DFT results

Crystal & Space group & System & Method & Remark & Result \\
\hline
As₄OS₃ & P1 & biaxially strained by +3% in the (001) plane, cell otherwise fixed & r²SCAN+D3(BJ) & - & mean distance to the nearest neighbour 2.126 Å; shortest distance from S to its first shell of neighbours 2.273 Å; longest distance from S to its first shell of neighbours 2.353 Å \\
C₂HfNbTa & Imm2 & (001) biaxial strain, ε = +1% & LDA & - & density of states within about 0.2 eV of the Fermi level 0.322 states/eV per atom \\
Hg7Se3Te4 & R3m & - & vdW-DF-cx & - & calculated band gap 0.00 eV \\
C₂HfTa & R3m & - & PBEsol & without LO-TO splitting & highest zone-center phonon 700 cm-1 \\
CdMgP₄Si₂ & I4̄ & - & HLE17 & - & calculated smallest direct gap 2.428 eV \\
AsCdGaS & R3m & - & HISS & - & electron effective mass 0.10 m_e \\
HfS₂SnTe₂ & P3m1 & - & rVV10 & without LO-TO splitting & highest zone-center phonon 281 cm-1 \\
GaLu₂Ni₂ & Immm & - & LDA+U+SOC & - & calculated band gap 0.00 eV \\
ZnLa2 & Cmcm & - & PBEsol & without LO-TO splitting & highest zone-center phonon 132 cm-1 \\
AsGa₃PSb & Cm & - & r2SCAN & - & mean distance from the Ga site to its 4 nearest neighbours 2.495 Å \\
C₂TaZr & P6̄ & - & HISS & - & calculated band gap 0.00 eV \\
Nb4WCN4 & P-6m2 & - & PET-OMat-S (machine-learned potential) & - & shear modulus (Hill average) 188.3 GPa; Young's modulus (Hill average) 469.7 GPa; elastic constant C11 549.9 GPa; elastic constant C12 178.2 GPa; elastic constant C13 163.4 GPa; elastic constant C33 688.0 GPa \\
NSTa & R3̄m & - & r²SCAN+D3(BJ) & - & electron effective mass 0.50 m_e \\
AgHSe & Aem2 & - & SCAN+rVV10 & - & calculated band gap 1.20 eV \\
Ca2AuP & Fm-3m & - & PBEsol & - & calculated smallest direct gap 0.395 eV \\
O₈Sc₃Y & Cm & - & r2SCAN & - & shortest distance from Sc to its first shell of neighbours 2.053 Å; longest distance from Sc to its first shell of neighbours 2.303 Å \\